DFT results

At the DD-PBE0 on HSE06 geometries level, the Ga_Mg–Na_Mg complex in magnesium monoxide in #225 (charge -1, spin 1/2, about C2v symmetry, nucleus: Mg with 6 O at 2.03 to 2.12 Å, 4.31 Å from the atom with the most spin, mean of 2 alike) (remark: this charge is never the stable one; the isotropic part lacks core polarization) shows a ²⁵Mg Fermi contact term a_iso of -6.74 MHz and an axial component b of the ²⁵Mg hyperfine tensor (A_∥ = A_iso + 2b) of -0.34 MHz.

According to r²SCAN on HSE06 geometries, the Mg_Hf–Ta_Hf complex in monoclinic hafnium(IV) oxide in #14 (charge 0, spin 1/2, about C1 symmetry, nucleus: Mg with 6 O at 2.01 to 2.25 Å, part of the defect, 2.16 Å from the atom with the most spin) (remark: this charge is never the stable one; the isotropic part lacks core polarization) has a ²⁵Mg Fermi contact term a_iso of 2.04 MHz and an axial component b of the ²⁵Mg hyperfine tensor (A_∥ = A_iso + 2b) of -0.19 MHz.

At the PBEsol on HSE06 geometries level, the Mg_Al–Zr_Al complex in α-aluminum(III) oxide in #167 (charge +1, spin 1/2, about C1 symmetry, nucleus: Mg with 6 O at 1.89 to 2.37 Å, part of the defect, 2.37 Å from the atom with the most spin) (remark: the isotropic part lacks core polarization) shows a ²⁵Mg Fermi contact term a_iso of 1.07 MHz and an axial component b of the ²⁵Mg hyperfine tensor (A_∥ = A_iso + 2b) of -0.29 MHz.

At the PBEsol on HSE06 geometries level, the Cl_O–Mg_Zr complex in m-zirconium(IV) oxide (charge -2, spin 1/2, on the O site with 3 Zr at a mean 2.09 Å, about C1 symmetry, nucleus: Mg with 5 O at 1.97 to 2.25 Å and 1 Cl at 2.35 Å, part of the defect, 4.63 Å from the atom with the most spin) (remark: the isotropic part lacks core polarization) shows a ²⁵Mg Fermi contact term a_iso of 0.00 MHz and an axial component b of the ²⁵Mg hyperfine tensor (A_∥ = A_iso + 2b) of -0.02 MHz.

According to r²SCAN on HSE06 geometries, the Mg_Ga–N_O complex in monoclinic gallium sesquioxide (charge +3, spin 1/2, on the O site with 3 Ga at a mean 1.91 Å and the Ga site with 6 O at a mean 2.00 Å, about C1 symmetry, nucleus: Mg with 5 O at 1.93 to 2.17 Å, part of the defect, 2.62 Å from the atom with the most spin) (remark: the isotropic part lacks core polarization) has a ²⁵Mg Fermi contact term a_iso of 0.35 MHz and an axial component b of the ²⁵Mg hyperfine tensor (A_∥ = A_iso + 2b) of 0.16 MHz.

According to PBEsol on HSE06 geometries, the Mg_Al–Ti_Al complex in wurtzite aluminium nitride in #186 (charge +1, spin 1/2, about Cs symmetry, nucleus: Mg with 4 N at 1.98 to 2.21 Å, part of the defect, 2.21 Å from the atom with the most spin) (remark: the isotropic part lacks core polarization) has a ²⁵Mg Fermi contact term a_iso of 3.96 MHz and an axial component b of the ²⁵Mg hyperfine tensor (A_∥ = A_iso + 2b) of -1.36 MHz.